Simulation summary

SrBrCl [F-43m, cubic] by PET-OMAD-S (machine-learned potential) => energy of mixing from SrCl2 and SrBr2 in the Fm-3m structure 15.46 meV/atom